Calculations on MgCu₂ZrC₂ (space group P4/mmm, No. 123) with SCAN yield a density of electronic states g(E) within roughly 0.4 eV on either side of the Fermi level of 0.439 states/eV per atom.

With DFT (PBE), we obtain for krutaite (CuSe₂) a density of electronic states g(E) within roughly 0.4 eV on either side of the Fermi level of 0.558 states/eV per atom.

With rev-vdW-DF2, we obtain for substitutional Sb on the Ti site (Sb_Ti) (next to 3 Se and 3 Te) in ordered TiS₀.₅SeTe₀.₅ (space group P3m1, No. 156) (1 of 8 replaced) a density of electronic states g(E) within roughly 0.4 eV on either side of the Fermi level of 0.580 states/eV per atom.

Calculations on Lu₃ScS₄ (space group Pm3̄m, No. 221) with DFT (PBE) yield a density of electronic states g(E) within roughly 0.4 eV on either side of the Fermi level of 0.454 states/eV per atom, a G_Hill of 45.59 GPa, an isotropic Young's modulus in the Voigt–Reuss–Hill (VRH) scheme of 118.9 GPa, a highest Gamma-point phonon wavenumber of the calculated cell of 297.2 cm-1, an energy of mixing ΔE_mix (reference states: ScS and LuS, both in space group Fm3̄m) of 2.462 meV atom⁻¹ and a polycrystalline Poisson's ratio ν (Hill average) of 0.304.

Calculations on Cl substituting for Se in MoNbS2Se2 (space group P-6m2) (1 in 8) with PBE+D3(BJ) (remark: doubtful) yield a density of electronic states g(E) within roughly 0.4 eV on either side of the Fermi level of 0.301 states/eV per atom.

Calculations on a neutral Rh-on-Cu antisite in RhCuAl2 (space group P4/mmm) (32-atom cell) with DFT (PBE) yield a density of electronic states g(E) within roughly 0.4 eV on either side of the Fermi level of 0.341 states/eV per atom.

Calculations on Au substituting for Ni in NiSi (space group Pmmn) (1 in 16) with DFT (r2SCAN) yield a density of electronic states g(E) within roughly 0.4 eV on either side of the Fermi level of 0.318 states/eV per atom.

With DFT (PBE), we obtain for neutral Si on the W site (Si_W) (next to 4 Ge and 6 Si) in ordered W₀.₅Mo₀.₅Ge₀.₇₅Si₁.₂₅ (space group Pm, No. 6) (supercell of 24 atoms) a density of electronic states g(E) within roughly 0.4 eV on either side of the Fermi level of 0.323 states/eV per atom.

With DFT (PBEsol), we obtain for Sn2GeC (space group P-4m2) a density of electronic states g(E) within roughly 0.4 eV on either side of the Fermi level of 0.206 states/eV per atom, a highest Gamma-point phonon wavenumber of the calculated cell of 473.7 cm-1 and an energy of mixing ΔE_mix (reference states: SnGe and SnC, both in space group F4̄3m) of 239.3 meV atom⁻¹.

Calculations on C54 TiSi₂ with DFT (PBE) yield a density of electronic states g(E) within roughly 0.4 eV on either side of the Fermi level of 0.359 states/eV per atom.

With DFT (PBEsol), we obtain for a substitutional As dopant (As_Ge) in BC8 Ge (1 of 32 replaced) a density of electronic states g(E) within roughly 0.4 eV on either side of the Fermi level of 0.279 states/eV per atom.

Calculations on YAgMg (space group P6̄2m, No. 189) with r2SCAN+rVV10 yield a density of electronic states g(E) within roughly 0.4 eV on either side of the Fermi level of 0.820 states/eV per atom.

Calculations on the neutral O self-interstitial (Oᵢ) in Ag₃O₄ (space group P2₁/c, No. 14) (supercell of 28 atoms) with DFT (PBE) yield a density of electronic states g(E) within roughly 0.4 eV on either side of the Fermi level of 0.369 states/eV per atom.

With AM05, we obtain for a neutral O monovacancy (V_O) (next to 1 Ru and 2 Ti) in TiRuO₄ (space group P4̄2₁m, No. 113) (supercell of 24 atoms) a density of electronic states g(E) within roughly 0.4 eV on either side of the Fermi level of 0.451 states/eV per atom.

With MS2, we obtain for epsilon-Au₃In a density of electronic states g(E) within roughly 0.4 eV on either side of the Fermi level of 0.306 states/eV per atom.

Calculations on substitutional B on the C site (B_C) (site 1 of 3) in monoclinic Nb₆C₅ (B doping level: 20%) with DFT (PBE) yield a density of electronic states g(E) within roughly 0.4 eV on either side of the Fermi level of 0.265 states/eV per atom.